[GGA-PBEsol] Sn₂Cd₂PbSeTe₄ in Cmmm, No. 65: N(E) within ~0.4 eV of E_F = 0.180 states/eV per atom
[r²SCAN] Ca2IrPd3Sn4 in P-4m2, Sc substituting for Ca, 1 in 8: N(E) within ~0.4 eV of E_F = 0.446 states/eV per atom
[HSE12s] Co₂Ni₂Cu, (101̄0) surface slab, ≈8-Å-thick layer, indices in the ordered crystal's lattice basis: calculated electronic band gap = 0.00 eV
[HSE] Hf₂NiCu₃Ga₂ in P3m1, No. 156: calculated electronic band gap = 0.00 eV
[r²SCAN+D3(BJ)-ATM] YScN₂ in C2/m, No. 12, neutral yttrium-on-scandium antisite defect (site 2 of 2), 32-atom cell, μ_i = μ_i(pure element) (remark: doubtful: it includes the strain energy of another functional's geometry): E_form = 0.43 eV
[WC] L12 Pt3In in Pm-3m, Pb substituting for In, 25% Pb: N(E) within ~0.4 eV of E_F = 0.639 states/eV per atom
[DD-r²SCANH] K₂MgH₄Cr₂O₁₀ in P1̄, No. 2, chromium-site tantalum, 1-in-6 replacement: calculated electronic gap between occupied and empty levels = 4.824 eV, total spin magnetic moment of the cell = 1 μB, largest single-site spin moment (m_max) = 0.853 μB
[HISS+SOC] In₂GaAlAs₄ in P4̄m2, No. 115, arsenic-site phosphorus (next to 2 Ga and 2 In), 1-in-16 replacement: calculated largest E_g near the Fermi energy = 1.469 eV, calculated electronic gap between occupied and empty levels = 1.469 eV
[r²SCAN] BaIn₄Ge₂ in P4₂/mnm, No. 136: N(E) within ~0.4 eV of E_F = 0.438 states/eV per atom
[HSE] ZnInAsSe in R3m: lattice constant a = 4.202 Å, lattice parameter c = 20.43 Å, ρ_calc = 5.328 g/cm³, average distance from each atom to its closest neighbor = 2.509 Å, average distance d_avg from Zn to the 4 nearest atoms = 2.530 Å
[HSE] TiCuGeSi(100) surface in P4/nmm, No. 129, 10.8 Å thin film: N(E) within ~0.2 eV of E_F = 0.459 states/eV per atom
[SevenNet-0 (machine-learned potential)] Ti₄CO(110) surface in I4₁md, No. 109, 7.4 Å thin film: surface energy per unit area = 1.82 J/m2
[HSE] KScTi2O6 in C2/c, Cd substituting for Sc, 1 in 4: calculated largest E_g near the Fermi energy = 4.274 eV, calculated electronic gap between occupied and empty levels = 0.285 eV, total spin magnetic moment of the cell = 1 μB, largest single-site spin moment (m_max) = 0.277 μB
[HSEsol] Bi₃InS₆(010) surface in P2₁/m, No. 11, 8.0 Å thin film: calculated smallest valence-to-conduction band gap at the same k-point = 2.078 eV
[MS-PBEl] KPtO₆I(112̄0) surface in P312, No. 149, 10.4 Å thin film: electron affinity (EA) = 5.08 eV
[GGA-PBEsol] Pd9PtAl4 in P1, close pair (remark: doubtful: the reference from which the result counts may be unsound): defect pairing energy (negative when pairing is favourable) = 0.155 eV
[HSE03] Ca2BiS in R-3m, P substituting for S, 1 in 7: N(E) within ~0.4 eV of E_F = 0.094 states/eV per atom
[DFT-LDA] Zr₂Nb₂WC₅ in Cm, No. 8, neutral tungsten-on-niobium antisite defect (site 2 of 2), 30-atom cell, μ_i = μ_i(pure element) (remark: doubtful: it includes the strain energy of another functional's geometry): E_form = 1.23 eV
[PET-MAD-S 1.6 (machine-learned potential)] FrNa₂P in Pmmn, No. 59: bulk modulus K = 20 GPa
[GGA-PBEsol] wurtzite CdSe, cadmium-site titanium, with 12.5% titanium (remark: doubtful: the moment doesn't fit the electron count, so bands are partly filled on this k-mesh): total spin magnetic moment of the cell = 1.824 μB, largest single-site spin moment (m_max) = 1.283 μB
[r²SCAN] Ga₃NP₂ in Imm2, No. 44, neutral vacant gallium site (next to 1 N), supercell size: 30 atoms: displacement d_max of the most displaced host atom = 0.551 Å
[GGA-PBEsol] Pu₂Ir in P31m, No. 157, iridium-site aluminum (site 2 of 2), 1-in-9 replacement: ΔE_sub = 1.60 eV
[BEEF-vdW] TaNi₅ in Cmmm, No. 65, tantalum-site hafnium, 1-in-6 replacement (remark: doubtful: it includes the strain energy of another functional's geometry): ΔE_sub = -0.51 eV
[vdW-DF-C09] InTe in Fm3̄m, No. 225, indium-site copper, 1-in-16 replacement (remark: doubtful: it includes the strain energy of another functional's geometry): ΔE_sub = 0.97 eV